AuAgIn4 (P4/mmm)
functional: HSE06
electronic DOS in a window of about ±0.2 eV centered on the Fermi energy: 0.313 states/eV per atom

Sc4Te4Se (C2/m), (110) surface, 3.8 Å film
functional: r2SCAN+SOC
electronic DOS in a window of about ±0.2 eV centered on the Fermi energy: 0.550 states/eV per atom

MgAg2In (Fm-3m), (110) surface, 7.0 Å film
functional: r2SCAN
electronic DOS in a window of about ±0.2 eV centered on the Fermi energy: 0.321 states/eV per atom

Pt4NiAg (110) surface (P4/mmm), film thickness 5.8 Å
functional: r2SCAN
electronic DOS in a window of about ±0.2 eV centered on the Fermi energy: 1.163 states/eV per atom
spin polarization near the Fermi level: -26.55 %
maximum site-projected spin moment: 1.059 μB

NiTe (R3m)
functional: mBEEF
electronic DOS in a window of about ±0.2 eV centered on the Fermi energy: 0.633 states/eV per atom
average Fermi velocity: 5.152 10⁵ m/s

MgPd2 (001) surface (Pnma), film thickness 4.1 Å
functional: HSE06
remark: doubtful
electronic DOS in a window of about ±0.2 eV centered on the Fermi energy: 0.333 states/eV per atom

Mg6Pt2Ag (10-11) surface (P-3m1), film thickness 3.6 Å
functional: PBEsol
remark: doubtful
electronic DOS in a window of about ±0.2 eV centered on the Fermi energy: 0.342 states/eV per atom

RhCu8 (110) surface (I4/mmm), film thickness 5.4 Å
functional: r2SCAN
electronic DOS in a window of about ±0.2 eV centered on the Fermi energy: 0.410 states/eV per atom

La2RhSn4 (Amm2)
functional: optB88-vdW
electronic DOS in a window of about ±0.2 eV centered on the Fermi energy: 0.527 states/eV per atom

Hf2NiCu3Ga2 (11-20) surface (P3m1), film thickness 6.2 Å
functional: HSEsol
electronic DOS in a window of about ±0.2 eV centered on the Fermi energy: 0.548 states/eV per atom

IrCo2Al, (110)-cut slab, thickness of about 7 Å, with substitution of the outermost Al by Ga
functional: HSE06
electronic DOS in a window of about ±0.2 eV centered on the Fermi energy: 0.309 states/eV per atom
spin polarization near the Fermi level: 10.94 %
maximum site-projected spin moment: 1.887 μB

CoNi2Al2 (I4/mmm)
functional: HISS
remark: doubtful
electronic DOS in a window of about ±0.2 eV centered on the Fermi energy: 0.213 states/eV per atom

Ba3Ag4Sn2 (010) surface (C2/m), film thickness 7.2 Å
functional: HSE06
electronic DOS in a window of about ±0.2 eV centered on the Fermi energy: 0.490 states/eV per atom

AgSn4Se5 (I4/m)
functional: PBEsol+D3
electronic DOS in a window of about ±0.2 eV centered on the Fermi energy: 0.348 states/eV per atom

Nb2Sn (001) surface (I4/mmm), film thickness 13.6 Å
functional: PBEsol
electronic DOS in a window of about ±0.2 eV centered on the Fermi energy: 0.977 states/eV per atom

WReO6 (Amm2)
functional: rev-vdW-DF2
electronic DOS in a window of about ±0.2 eV centered on the Fermi energy: 0.327 states/eV per atom

VPdAu (110) surface (I4mm), film thickness 9.7 Å
functional: HSE06
electronic DOS in a window of about ±0.2 eV centered on the Fermi energy: 0.641 states/eV per atom

Ta2PtPd4 (001) surface (C2/m), film thickness 12.6 Å
functional: r2SCAN+SOC
electronic DOS in a window of about ±0.2 eV centered on the Fermi energy: 0.483 states/eV per atom

Ti3W (Cmcm)
functional: PBEsol
electronic DOS in a window of about ±0.2 eV centered on the Fermi energy: 1.529 states/eV per atom

RuNiCu (Imm2)
functional: PBEsol
electronic DOS in a window of about ±0.2 eV centered on the Fermi energy: 1.497 states/eV per atom
average Fermi velocity: 2.077 10⁵ m/s

TiVN (100) surface (P2_1/c), film thickness 10.0 Å
functional: LDA
electronic DOS in a window of about ±0.2 eV centered on the Fermi energy: 0.773 states/eV per atom

Pt2Pd2Sn (110) surface (C2/m), film thickness 10.2 Å
functional: LDA (VWN)
electronic DOS in a window of about ±0.2 eV centered on the Fermi energy: 0.826 states/eV per atom

CaPtAs (11-20) surface (P-6m2), film thickness 10.5 Å
functional: LDA
electronic DOS in a window of about ±0.2 eV centered on the Fermi energy: 0.400 states/eV per atom

PtHg, (110) film, about 8 Å thick, with Cd for the outermost Hg
functional: HSE06
electronic DOS in a window of about ±0.2 eV centered on the Fermi energy: 0.232 states/eV per atom